We ran RPBE//rev-vdW-DF2 on the reaction of adsorbed cyclo[CCH(O)CH₂CH₂CHCHCH₂CH₂] with adsorbed O to adsorbed cyclo[CCH(O)CH₂CH₂CCHCH₂CH₂] and OH on Ir(111) and found that its activation barrier from the separately adsorbed reactants is 1.44 eV.
When the gas-phase dissociative ionization e⁻ + In(OSiH3) → In + SiH3O⁺ (rearranged) + 2 e⁻ is calculated with PBE0-D3(BJ)//ωB97X-D3(BJ) (remark: not checked against measurements), the thermochemical threshold energy at 0 K is 10.54 eV.